DFT results

Calculations on RbZnPuF6 (Imma, no. 74) with r2SCAN+U yield an absolute value of the nuclear quadrupole coupling constant of zinc of 19.0 MHz and a Zn NQR frequency ν_NQR (highest line) of 5.70 MHz.

Calculations on MgV3O6 (P1, no. 1) with r2SCAN+U yield a magnetization M of 0.50 μ_B/atom.